Computed values

Q: What does r2SCAN on HSE06 geometries give for Be on B's site next to Be on B's site in h-BN (P63/mmc) (at the measured lattice, charge -1, spin 1/2, about C2 symmetry)?
A: The net spin on all the B atoms is 0.02 electrons, the net spin on all the Be atoms is 0.03 electrons and the net spin on all the N atoms is 0.95 electrons.

Task: estimate the DFT-HSE06 result for a complex of a B dopant on a C site and a Ga dopant on a Si site (BC–GaSi) in 4H-carborundum (4H polytype, Si(h) and C(k) sites, q = -1, S = 1/2, symmetry ~Cs).
Answer: net spin on all the B atoms 0.42 electrons, net spin on all the C atoms 0.34 electrons, net spin on all the Ga atoms 0.15 electrons and net spin on all the Si atoms 0.09 electrons